- regular As–As bond carrying 2 additional F atoms, near the Al2O3/As-terminated In0.5Ga0.5As(001) interface, 1.2 Å into the In0.5Ga0.5As from interface 1, the upper As-terminated (001) face of In0.5Ga0.5As against Al2O3: HISS (remark: one site in one model; a metastable level in HSE06; the passivant doesn't stay bonded at the defect; includes a wider rearrangement of the stack; the same calculation in HSE06 missed its lab check) transition level above valence band of In0.5Ga0.5As (+2/+1) 0.68 eV